First-principles data

SCAN predicts that TiWRu3Co2Ni in I212121 has a mean density of states in a window of roughly ±0.4 eV centred on E<sub>F</sub> of 0.902 states/eV per atom.
LDA predicts that lithium bifluoride in R-3m has a formation energy of -2.54 eV atom⁻¹. In the lab, LiHF2 (R-3m) shows a formation enthalpy of -938.05 kJ/mol.
MACE-MPA-0 (machine-learned potential) predicts that V<sub>2</sub>Ta<sub>2</sub>NiCo<sub>6</sub> in P3m1 (under biaxial strain of -4.5% in the (0001) plane, other dimensions fixed) has an E(ε) − E(0) of 94.80 meV per atom and an avg. in-plane stress (+ = tension) of -29.88 GPa.
r2SCAN+D3(BJ) predicts that C<sub>6</sub>H<sub>14</sub>Cl<sub>4</sub>CoN<sub>2</sub> in P2<sub>1</sub>/c has a total magnetic moment per atom of 0.11 Bohr magnetons per atom.
PBEsol+DMFT predicts that Cr<sub>2</sub>Ti<sub>2</sub>HfN<sub>5</sub> in R3m (under biaxial strain of +2.4% in the (0001) plane, other dimensions fixed) has a maximum long-time d-shell magnetic moment in the paramagnetic phase of 2.766 μ_B and a max. d-shell μ<sub>inst</sub> of 3.026 μ_B.
LDA predicts that Mn<sub>3</sub>Fe<sub>5</sub> in I4/mmm (remark: doubtful: it includes the strain energy of another functional's geometry) has a formation energy of 0.09 eV atom⁻¹.
rev-vdW-DF2 gives Te2O2SeS in Pm (+2% biaxial strain in the (001) plane) (remark: doubtful: it relaxed to a cell whose proportions differ from the given one's by over 8%) a theoretical bandgap energy of 1.04 eV.
r²SCAN predicts that bismuth dioxide in C2/c (+3% equibiaxial strain in (001)) has a conduction-band effective mass of 0.72 m₀.
rVV10 predicts that VMo3S7Se in Cm has a mean density of states in a window of roughly ±0.4 eV centred on E<sub>F</sub> of 0.338 states/eV per atom.
TM predicts that Al<sub>4</sub>AgMgBa<sub>2</sub> in C2/m (+0.8% uniaxial deformation along [010]) has a theoretical bandgap energy of 0.00 eV.
HSE06 predicts that MnZnB in Cmmm (remark: doubtful: it relaxed to a cell whose proportions differ from the given one's by over 8%) has a total magnetic moment per atom of 1.11 Bohr magnetons per atom.
r²SCAN predicts that ordered Mg<sub>0.25</sub>Cd<sub>0.25</sub>Zn<sub>0.5</sub>S in I-42m has a reciprocal of the direction-averaged inverse hole effective mass of 0.486 m₀.
PBEsol gives ZnPb<sub>4</sub>SeTe<sub>4</sub> in Cm (remark: without LO-TO splitting) a highest Γ-point phonon frequency of 153 cm⁻¹.
PBEsol predicts that InCd<sub>2</sub>AuS<sub>4</sub> in I-42m has a formation energy of -0.45 eV atom⁻¹.
PBEsol predicts that Ir<sub>4</sub>Cr<sub>3</sub> in I4/mmm has a volume of 13.0 Å^3/atom.
HSE06+D3(BJ) predicts that C12H12Cl4N2Pd in P-1 has a theoretical smallest direct gap of 2.422 eV.
PBEsol gives ZnCoMn<sub>2</sub>C in P4/mmm an elastic modulus C<sub>13</sub> of 105.0 GPa, an elastic modulus C<sub>33</sub> of 442.7 GPa, an elastic modulus C<sub>44</sub> of 84.41 GPa, a max. atomic spin moment m<sub>s</sub> of 2.180 μ_B, a magnetocrystalline anisotropy energy (MAE, easy axis positive) of 0.313 meV per atom and a uniaxial magnetocrystalline anisotropy constant K<sub>u</sub> (positive for easy axis) of 4.685 MJ/m³.
PET-MAD-S 1.6 (machine-learned potential) gives Ti<sub>2</sub>MgB<sub>6</sub> in P6/mmm a volume of 8.7 Å^3/atom.
r²SCAN gives AuSrP in P-6m2 a theoretical bandgap energy of 0.00 eV.
mBEEF predicts that Ir5Sn2 in P4/mmm has a mean density of states in a window of roughly ±0.2 eV centred on E<sub>F</sub> of 0.997 states/eV per atom.
optB88-vdW predicts that ordered In<sub>0.5</sub>Ga<sub>0.5</sub>Se<sub>0.25</sub>Te<sub>0.75</sub> in Fmm2 (remark: doubtful: it includes the strain energy of another functional's geometry) has a formation energy of -0.34 eV atom⁻¹.
r²SCAN gives a 2D sheet of zinc chloride (strained +1.5% along both in-plane axes) a VBM depth below vacuum of 8.27 eV.
PET-OMat-S (machine-learned potential) gives Al<sub>2</sub>B<sub>3</sub>N<sub>3</sub>P<sub>2</sub> in I-4m2 a lowest zone-center optical phonon frequency (negative if imaginary) of 114.5 cm⁻¹.
PBEsol gives VNbLi<sub>2</sub>S<sub>4</sub> in P-6m2 a conduction-band effective mass of 0.88 m₀.
r²SCAN predicts that TiZn<sub>2</sub>Te<sub>4</sub> in I-42m has a density of 5.168 g/cc, a mean nearest-neighbor separation of 2.635 angstrom, a cell parameter a of 6.095 angstrom, a c of 11.92 angstrom and an average distance from the Ti site to its 4 nearest neighbors of 2.625 angstrom.
SG4 predicts that Ag4IrCu3 in C2/m (remark: doubtful: it includes the strain energy of another functional's geometry) has a formation energy of 0.23 eV atom⁻¹.
r²SCAN predicts that TiAu6Sn in C2/m has a density of 15.54 g/cc, a mean nearest-neighbor separation of 2.859 angstrom, a cell parameter a of 9.108 angstrom, a unit-cell edge length b of 4.181 angstrom, a c of 8.433 angstrom and a lattice angle β of the conventional cell of 116.2 deg.
r²SCAN gives Al<sub>2</sub>W<sub>3</sub>Ta<sub>2</sub> in R-3m a density of 14.15 g/cc, a mean nearest-neighbor separation of 2.682 angstrom, a cell parameter a of 4.537 angstrom, a c of 19.11 angstrom and an average distance from the Al site to its 8 nearest neighbors of 2.768 angstrom.
HSE06 gives Cs2TlBiCl6 in Fm-3m a theoretical smallest direct gap of 2.885 eV.
PET-OMat-S (machine-learned potential) gives GaRhCr<sub>3</sub>V<sub>3</sub> in R3 a lowest zone-center optical phonon frequency (negative if imaginary) of 138.5 cm⁻¹.
r2SCAN+D3(BJ) gives C4H16Cl6N2Pt in Immm (-2.4% uniaxial strain along [100], other dimensions held) a theoretical bandgap energy of 2.39 eV.
LDA gives ZnPd<sub>3</sub>Y<sub>2</sub>Si<sub>4</sub> in P-4m2 a formation energy of -0.88 eV atom⁻¹.